Computed values

Q: What does GGA-PBEsol give for CsCo2P2 (No. 139)?
A: The min. optical phonon freq. at Γ (imag. as negative) is 75.59 cm⁻¹.

Task: estimate the vdW-DF3-opt1 result for CaAgTeI (No. 166).
Answer: formation energy per atom -1.2 eV atom⁻¹

Q: What does MACE-MPA-0 (machine-learned potential) give for CuBiIn4 (No. 123)?
A: The volume per atom is 28 Å^3/atom.

Task: estimate the mBJ result for ThTeF2 (Pmmn) (remark: doubtful).
Answer: hole conductivity effective mass (directional harmonic mean) 0.602 mₑ

Task: estimate the GGA-PBEsol result for ZrPdIn (No. 194).
Answer: min. optical phonon freq. at Γ (imag. as negative) 64.45 cm⁻¹

Task: estimate the r²SCAN result for wurtzite MgSe (P63mc) (remark: without LO-TO splitting).
Answer: highest optical phonon frequency at Γ 300 cm⁻¹

Task: estimate the v2-sregTM result for BiInSb2S6 (No. 8).
Answer: CBM effective mass 0.35 mₑ

Q: What does r²SCAN+rVV10 give for BaSrGe4P4 (No. 10)?
A: The calculated bandgap is 0.0 eV.